Simulation summary

compound  symmetry  case  functional  remark  result
Si(100)-(2×1) fully terminated by H–Si–Si–NH₂ dimers, all oriented the same way along the row  -  reaction NH2* + aniline → NHPh* + NH3 (surface group's replacement), computational cell spanning 1.18 nm^2  transition-state theory on HSE06-D3(BJ)//r²SCAN+rVV10 with a ωB97M-V cluster correction  not checked against measurements  lg(k/s⁻¹) for passage over the barrier from the adsorbed state at 100 °C -7.8; lg(k/s⁻¹) for passage over the barrier from the adsorbed state at 200 °C -3.6; lg(k/s⁻¹) for passage over the barrier from the adsorbed state at 300 °C -0.9; lg(k/s⁻¹) for passage over the barrier from the adsorbed state at 400 °C 1.0
AlN  -  Cl dopant on a N site, q = +2, without phonon-carrier scattering, orientational average  HSE06 (partly with r²SCAN force constants) + T-matrix and Boltzmann transport  the same calculation in r2SCAN missed its lab check on dopants that give free carriers; the defect's scattering is probably a little low  κ_lat(300 K) at a defect concentration of 1×10¹⁷ cm⁻³ 339 W/(m·K); lattice thermal conductivity at 300 K for a defect concentration of 1 × 10¹⁸ cm⁻³ 333 W/(m·K); κL at 300 K with 1 × 10¹⁹ defects/cm³ 287 W/(m·K); lattice heat conductivity for 1 × 10²⁰ defects per cubic centimetre at 300 K 167 W/(m·K); lattice thermal conductivity at 300 K for a defect concentration of 1 × 10²¹ cm⁻³ 71.1 W/(m·K)
α-quartz O₂Si  -  defect pair of interstitial O and a Ge dopant on a Si site, C1 geometry, q = -1  RPBE at r²SCAN's lattice  -  d(O–Si) at the defect 1.812 Å
Al(CH₃)₂Cl_ad → Al(CH₃)Cl_ad + CH₃_ad on CuAl₂(001) (θ phase, Al-terminated, 6.8 preadsorbed CH₃/nm²)  -  periodic surface cell of 1.46 square nanometres  harmonic transition-state theory on RPBE//rev-vdW-DF2  the surface itself rearranges; the layer rearranges into a higher form than its reference, and a lower one may exist; may be too fast, as any rise to the separated fragments isn't counted; the reactant is unbound in this method, so this means little  log₁₀ of the forward rate constant kf (s⁻¹) at 200 °C -17.3; log₁₀ of the forward rate constant kf (s⁻¹) at 300 °C -12.5; log₁₀ of the forward rate constant kf (s⁻¹) at 400 °C -9.2
Sb in place of one Ir atom in the top plane of the Ir(111) surface  -  Sb relaxes off the site  rev-vdW-DF2  -  height of Sb relative to the top atomic plane of the clean surface 0.88 Å; Sb displacement from the ideal lattice site 0.88 Å; Sb–Ir NN distance 2.90 Å; Bader charge on Sb 0.56 e; max. host atom displacement 0.04 Å
LaRh2Si2  I4/mmm  r2SCAN structure  r²SCAN  -  ballistic-limit conductance per cross-sectional area, current crossing the (001) plane 0.568 ×10¹⁵ S/m²; ballistic-limit conductance per cross-sectional area, current crossing the (100) plane 0.401 ×10¹⁵ S/m²; ballistic-limit conductance per cross-sectional area, current crossing the (110) plane 0.392 ×10¹⁵ S/m²; ballistic-limit conductance per cross-sectional area, current crossing the (101) plane 0.446 ×10¹⁵ S/m²; ballistic-limit conductance per cross-sectional area, current crossing the (111) plane 0.421 ×10¹⁵ S/m²
C  Fd3̄m, no. 227  interstitial Li atom  HSE06  -  r_min(Li–C), charge state q = 0 1.61 Å
interstitial Cl in amorphous Ga-Zn oxide (Ga:Zn = 5:1)  -  at a site where it rests at charge -1 as a chloride ion, with Cl bonded to Ga at 2.38 Å, Ga at 2.44 Å, Zn at 2.82 Å, Fermi level at the conduction band minimum, against ½Cl2  DD-PBE0  a learned potential made the glass; not checked against measurements; one site in one model  E_form, charge state -1 -1.91 eV
silicon–phosphorus neutral-atom pair in isolation  -  lowest-energy electronic solution found, head-on encounter, energy as ECM  scalar-relativistic PBE0  not checked against measurements  r_min at 1 eV 1.553 Å; r_min at 3 eV 1.495 Å; r_min at 10 eV 1.359 Å; r_min at 30 eV 1.154 Å; r_min at 100 eV 0.855 Å; r_min at 300 eV 0.615 Å
amorphous In-Ga-Zn-O (In:Ga:Zn = 2:2:1)  -  In atom (bonded to 5 O; to 4 O without the defect; 3.89 Å from the defect) at interstitial H (charge -1; as H on metal; nearest metals Ga at 1.5 Å, Ga at 2.5 Å, In at 2.6 Å, In at 3.0 Å and In at 3.1 Å)  HSE06 on r²SCAN geometries  such values missed their lab check, which had only other elements; a learned potential made the glass; usually not the lowest form at this charge; includes a lasting rearrangement of the glass  ¹¹⁵In NMR quadrupolar coupling parameter C_Q -239 MHz
Si2N2O  Cmc21  Al on Si's site next to a vacancy of N, charge -1, spin 1/2, about C1 symmetry, nucleus: Si with 1 O at 1.63 Å and 3 N at 1.70 to 1.73 Å, 2.95 Å from the atom with the most spin  r²SCAN on HSE06 geometries  -  site spin magnetisation (Voronoi-cell integration) 0.011 electrons
hydrogenated amorphous silicon carbide (SiC:H) with 42% H (modelled as Si40C44H60)  -  reaction Si-Si + NH3 → Si-NH2 + H-Si of one molecule with one Si-Si bond, at one 2.47 Å bond picked for a low transition state, with the attacked Si bonded to 3 C and 1 Si, and the leaving Si to 3 C and 1 Si at angles of 101°, 110° and 119° to the bond  r²SCAN+rVV10  barely checked against measurements; the glass is a bond-switching model; probably about 0.2 eV too low, to judge by coupled cluster on molecules  reaction barrier measured from the free molecule and the empty glass 1.53 eV; E_act with respect to the molecule's most favorable state next to the bond 0.80 eV
(011̄2) InF₃  -  reaction In* + 3 F* + 3 H(Me2amd)(g) → In vacancy + In(Me2amd)3(g) + 3 HF(g) (Me2amd = N,N'-dimethylacetamidinate) at a top In atom (originally bonded to 6 F), in-plane supercell area: 1.17 nm2  rev-vdW-DF2//r²SCAN+rVV10  r2SCAN+rVV10 missed its lab check on which materials etch  overall reaction energy, normalised to the number of atoms removed 3.82 eV
sapphire (Al₂O₃)  -  Ir dopant on an Al site, M_tot = 2 μ_B at q = +2, M_tot = 1 μ_B at q = +1  HSE06  such energies were too low in their lab check  Eem for electron capture at q = +2 (vertical, if radiative) 5.99 eV; vertical electron photoionization energy of the defect in charge state +1 7.98 eV; vertical PL energy, valence band hole captured by the defect at q = +1 0.14 eV; vertical optical ionization energy, hole to the valence band, initial charge state +2 2.12 eV
bare Ru(0001) vs. a-SiO₂ (4.1 OH/nm²)  -  initial uptake of triethylaluminium after the inhibitor (dimethylamino)trimethylsilane (100 Pa; a layer with a one-molecule gap in each cell wherever it stays), precursor pressure of 10 Pa  transition-state theory on rev-vdW-DF2//r²SCAN+rVV10 (no better than guessing on published processes)  this method missed its lab check on sticking probabilities; first steps on ideal surfaces, not a film's selectivity; one patch of a glass that a learned potential made; the slab has a lower form; this approach missed its lab check on selectivity; uptake on Ru(0001) may be too high; uptake on SiO2 may be too high  log10 of the uptake rate ratio of Ru(0001) to SiO₂ at 150 °C 4.0; log10 of the uptake rate ratio of Ru(0001) to SiO₂ at 250 °C 4.5
a parallel bilayer of WSe2 sliding from AbA BcB to AbA CaC stacking  -  at +1% biaxial strain, sites lettered from the bottom, anions in capitals  rev-vdW-DF2  not checked against measurements; sensitive to the choice of valence shells  γDW (shear, Frenkel-Kontorova) 0.934 eV/nm; energy per unit length of a tensile strain soliton (FK model) 1.463 eV/nm; width of a tensile domain wall in the Frenkel–Kontorova model 6.12 nm
gas-phase dissociative ionization e⁻ + SiMe(NC4H8) → SiMe⁺ + NC4H8 + 2 e⁻  -  ligand: pyrrolidino  CCSD(T)//ωB97X-D3(BJ)  not checked against measurements  thermochemical onset at 0 K 11.06 eV
GaInO₄Zn  P2/m, no. 10  defect pair of an In monovacancy and a N dopant on an O site, no cation disorder, lowest-energy defect geometry at each charge  HSE06  the supercell may bias an open shell's anisotropy; not checked against measurements  formation energy relative to the unstrained crystal at -1.5% hydrostatic volume strain, defect charge 0 127 meV; formation energy relative to the unstrained crystal at +1.5% hydrostatic volume strain, defect charge 0 -160 meV; strain-induced shift in formation energy under -2% in-plane biaxial strain on (001), charge state q = 0 -307 meV; strain-induced shift in formation energy under +2% in-plane biaxial strain on (001), charge state q = 0 86 meV; change in defect formation energy at -1% strain under uniaxial stress along [100], charge state 0 -19 meV; change in defect formation energy at +1% strain under uniaxial stress along [100], charge state 0 6 meV
gas-phase reaction Ru(MeCp)(dmpd) + NH3 → Ru(dmpd)(NH2) + MeCpH  -  dmpd: 2,4-dimethylpentadienyl  r²SCAN-D4//PBE0-D3(BJ)  not checked against measurements; the saddle lies below the separated products; the barrier from the reactants' complex may be much higher  one-step activation enthalpy at 298 K relative to the separated reactants 155.8 kJ/mol
amorphous In-Ga-Zn-O (In:Ga:Zn = 3:1:1)  -  O atom (bonded to 3 In; 2.67 Å from the defect) at interstitial H (charge +1; as a hydroxyl; nearest metals In at 2.6 Å, In at 2.6 Å, In at 2.8 Å, In at 2.9 Å and In at 3.1 Å)  r²SCAN  such values missed their lab check; a learned potential made the glass  ¹⁷O C_Q 4.84 MHz; quadrupolar asymmetry parameter ηQ 0.21
aluminum (110) surface, bare before adsorption, with 2.2 × 10¹⁴ Cl atoms/cm² adsorbed  -  in-plane supercell area: 0.90 nm2  r²SCAN+rVV10  from a provisional projection  mean ICOHP per Cl–Al bond, added Cl with 1 Al neighbours -6.73 eV; ⟨ICOBI⟩(Cl–Al), added Cl, CN_Al = 1 0.83
gas-phase conversion of TaF₅ to Ta(NH₂NH)F₄ via protonolysis by N₂H₄ with release of HF  -  -  transition-state theory with Eckart tunneling on ωB97M-V//ωB97X-D3(BJ)  this method missed its lab check on rates; the pair may be trapped as a complex  log₁₀[k∞(100 °C)/(cm³ molec⁻¹ s⁻¹)] -17.1; log₁₀[k∞(200 °C)/(cm³ molec⁻¹ s⁻¹)] -16.5; log₁₀[k∞(300 °C)/(cm³ molec⁻¹ s⁻¹)] -16.1; log₁₀[k∞(400 °C)/(cm³ molec⁻¹ s⁻¹)] -15.8
amorphous HfO2 between Ti3AlC(001) electrodes  -  added Si atom (bonded to 4 O at 1.61 to 1.66 Å; 3.2 Å into the amorphous HfO2 from the electrode's outer plane) at Si on Hf's site (3.2 Å into the amorphous HfO2 from the electrode's outer plane) in a stack  r²SCAN  one small model of the interface; the stack's own moments are left out  Bader charge on Si in the ground state 3.31 e; core-hole-induced increase in on-site electron occupation for bands within about 1 eV of EF 0.11
vacancy-compensated N-doped Hf₀.₅Zr₀.₅O₂ in the antipolar Pbca phase (anion sites 3.12% N, O sites 1.56% vacant)  -  fully relaxed, single Hf₁₆Zr₁₆O₆₁N₂ SQS  r²SCAN  not checked against measurements  short lattice constant of the pseudocubic cell 5.033 Å; intermediate-length cell edge in the pseudocubic setting 5.099 Å; pseudocubic long-axis length 5.247 Å
Mo(110) with adsorbed SiBr₂  -  -  optB88-vdW//rev-vdW-DF2  the same calculation in rev-vdW-DF2 missed its lab check on binding energies; some starts fell apart, so it may be short-lived  harmonic free energy of adsorption at 10 Pa and 200 °C -1.92 eV; harmonic free energy of adsorption at 10 Pa and 300 °C -1.66 eV; harmonic free energy of adsorption at 10 Pa and 400 °C -1.41 eV
hydroxylated (0001) slab of wurtzite ZnO (bridging OH: 5.6 nm⁻²)  -  Br atom (bonded to 2 Zn of the surface; accepting an H bond from O) of reacted HBr (split into Br (on Zn) and H (on O)), coverage = 0.92/nm2  r²SCAN on r²SCAN+rVV10 geometries  the slab has an unscreened polarization field; other products may be lower  Bader charge on Br in the ground state -0.66 e; QTAIM charge of Br in the presence of the core hole, including the hole's charge 0.05 e; ΔN_Bader of the adsorbate (core-hole state minus ground state, overestimates charge transfer) 0.29
amorphous In-Ga-Zn-O (In:Ga:Zn = 1:3:6)  -  O atom (bonded to 1 Ga and 3 Zn; 3.18 Å from the defect) at an O vacancy holding one H (charge -1; as H on metal; the missing O was bonded to 1 Ga and 3 Zn; nearest metals Ga at 1.7 Å, Zn at 2.0 Å, Zn at 2.7 Å, Zn at 3.1 Å and Zn at 3.2 Å)  r²SCAN  not checked against measurements; a learned potential made the glass; it may ionize in a larger cell; metals trap two of the electrons, and in HSE06 such forms are almost never as stable as charge +1; without the cell's charged background, about 0.2 eV higher per unit of positive charge; with the core hole its sign may differ  O 1s BE shift (initial state only) vs. mean O BE of the defect-free film 0.14 eV; initial-state O 1s core-level binding energy shift relative to the same atom in the defect-free structure 0.00 eV
amorphous In-Ga-Zn-O (In:Ga:Zn = 1:2:1)  -  O atom (bonded to 3 Ga; 3.78 Å from the defect) at an O vacancy holding one H (charge -1; as H on metal; the missing O was bonded to 2 In and 1 Ga; nearest metals Ga at 1.6 Å, In at 1.9 Å, In at 2.3 Å, In at 3.2 Å and Zn at 3.3 Å)  LAK on r²SCAN geometries  such values missed their lab check; a learned potential made the glass; metals trap two of the electrons, and in HSE06 such forms are almost never as stable as charge +1  ¹⁷O C_Q 5.47 MHz
monoclinic HfO2  P21/c  Fe on Hf's site, charge +1, spin 5/2, about C1 symmetry, nucleus: O with 1 Fe at 1.98 Å and 3 Hf at 2.18 to 2.46 Å, 1.98 Å from the atom with the most spin  HSE06  -  ¹⁷O A_iso -4.08 MHz; A_dip(¹⁷O) (A∥ = A_iso + 2A_dip) 1.59 MHz; e²qQ/h for ¹⁷O -4.29 MHz; electric field gradient asymmetry parameter 0.14; site spin magnetisation (Voronoi-cell integration) 0.018 electrons; site-projected net spin of s character (PAW sphere) 0.002 electrons
AlMe2Cl on clean Ru(101̄0)  -  coverage 1.09 × 10¹⁴ cm⁻², molecular state  r²SCAN+rVV10  at best metastable, as a reacted form is lower in r2SCAN+rVV10  shortest Al_ads–Ru_surf bond distance 2.48 Å; shortest Cl_ads–Ru_surf bond distance 2.55 Å; shortest C_ads–Ru_surf bond distance 2.22 Å; largest Δr(Al–C) upon adsorption 0.298 Å; largest Δr(Al–Cl) upon adsorption 0.150 Å; largest Δr(C–H) upon adsorption 0.032 Å
Si₃N₄ (amorphous, 4.3 NH₂ + 4.3 NH per nm²)  -  O atom (in C4H8O; bonded to C, and to Si of the surface) of reacted butanal (inserted into a surface Si-N bond), coverage = 0.86/nm2  r²SCAN ΔSCF on r²SCAN+rVV10 geometries  not checked against measurements; one small patch, and a learned potential made the glass; the surface is metastable, as it has a lower form; other products may be lower  core-level O 1s binding-energy shift (relative to O bonded to C in gaseous butanal) -2.89 eV; initial-state part of the O 1s shift (relative to O bonded to C in gaseous butanal) -1.07 eV; final-state (screening) part of the O 1s shift (relative to O bonded to C in gaseous butanal) -1.82 eV
the gas-phase dissociation Rh(hfac)(CO) → Rh(CO) + hfac  -  hfac: hexafluoroacetylacetonato  r²SCAN-D4//ωB97X-D3(BJ)  not checked against measurements  bond strength (BDE, 0 K) 3.92 eV